First-principles data

Within r2SCAN+rVV10, a CaF2(111) (Fm-3m)/GaAs(111)B (F-43m) junction, coincidence cell 2 is found to have an interface separation energy of 0.545 J m-2, a smallest cross-interface atomic separation of 1.88 Å and an interface dipole of -0.562 eV.
Within r2SCAN+rVV10, the LaScO3(100)–RuAl(110) interface (remark: this method failed a lab check: a work of adhesion's change between two substrates) is found to have a work of interfacial separation per unit area of 1.44 J m-2, a Wad (capped at 2γ_metal) of 1.44 J m-2 and a contact angle of 118 deg.
the Ti2N(111)–W(110) interface was studied in r2SCAN+rVV10, where its work of interfacial separation per unit area equals 3.93 J m-2, its Wad (capped at 2γ_metal) equals 3.93 J m-2, its contact angle equals 89.7 deg and its interlayer distance at the interface equals 2.06 Å.
the Ti-terminated Ti2AlC(0001)–W(110) interface was studied in r2SCAN+rVV10, where its work of interfacial separation per unit area equals 5.85 J m-2, its Wad (capped at 2γ_metal) equals 5.85 J m-2, its contact angle equals 60.3 deg and its interlayer distance at the interface equals 2.34 Å.
Pnma PbCl2(100) on Fd-3m Ge(100) was studied in r2SCAN+rVV10, where its interface separation energy equals 0.693 J m-2, its smallest cross-interface atomic separation equals 2.27 Å and its interface dipole equals 1.12 eV.
Within r2SCAN+rVV10, the Ta-terminated Ta2N(0001)–Mo(110) interface is found to have a work of interfacial separation per unit area of 6.36 J m-2, a Wad (capped at 2γ_metal) of 6.36 J m-2, a contact angle of 27.6 deg and an interlayer distance at the interface of 2.25 Å.
a VN(100) (Fm-3m)/LiF(100) (Fm-3m) junction was studied in r2SCAN+rVV10 (remark: this method failed a lab check: work of separation), where its interface separation energy equals 1.14 J m-2.
Within r2SCAN+rVV10, P-6m2 WN(10-10) on Fd-3m Ge(111), fit 3 (remark: this method failed a lab check: work of separation) is found to have an interface separation energy of 1.49 J m-2.
a NbC(100) (Fm-3m)/Pt(100) (Fm-3m) junction was studied in r2SCAN+rVV10, where its interface separation energy equals 3.46 J m-2, its smallest cross-interface atomic separation equals 2.14 Å and its Φ(film) − Φ(substrate) equals -2.13 eV.
an Au(111) (Fm-3m)/Mg2PN3(100) (Cmc2_1) junction was studied in r2SCAN+rVV10 (remark: this method failed a lab check: work of separation), where its interface separation energy equals 1.14 J m-2.
Within r2SCAN+rVV10, a ZrO2(101) (P4_2/nmc)/GaS(0001) (P6_3/mmc) junction is found to have an interface separation energy of 0.464 J m-2, a smallest cross-interface atomic separation of 3.06 Å and an interface dipole of 0.694 eV.
Within r2SCAN+rVV10, a Nb2AlC(0001) (P6_3/mmc)/4H SiC(0001)A junction (remark: this method failed a lab check: work of separation) is found to have an interface separation energy of 5.36 J m-2.
Within r2SCAN+rVV10, a WC(10-10) (P-6m2)/TaSb2(20-1) (C2/m) junction is found to have an interface separation energy of 2.20 J m-2, a smallest cross-interface atomic separation of 2.12 Å and a Φ(film) − Φ(substrate) of 0.674 eV.
P-3m1 La2O3(0001) on C2/m MnPS3(001) was studied in r2SCAN+rVV10, where its interface separation energy equals 0.308 J m-2, its smallest cross-interface atomic separation equals 3.09 Å and its interface dipole equals 0.217 eV.
Within r2SCAN+rVV10, a NbN(100) (Fm-3m)/NaI(100) (Fm-3m) junction (remark: this method failed a lab check: work of separation) is found to have an interface separation energy of 0.488 J m-2.
Within r2SCAN+rVV10, P63mc GaN(11-20) on Fm-3m CaF2(110), fit 3 is found to have an interface separation energy of 0.769 J m-2, a smallest cross-interface atomic separation of 1.89 Å and an interface dipole of 1.90 eV.